Calculated properties

We ran r2SCAN meta-GGA on Ga at the coincidence interface of Mo(110) with Ru(0001) (most stable site, one solute atom per 1.05 nm², matched at 15:16 surface cells, rotated by 24.7°, Ru strained by 3% and 0.9%) (remark: an idealized interface, with no sites tried inside the Ru) and found that its distance from the Ga solute to the nearest Ru atom is 2.50 Å, its distance from the Ga solute to the nearest Mo atom is 2.63 Å, its Q_Bader(Ga solute) is -0.16 e and its V_Vor(Ga solute) is 15.9 Å^3.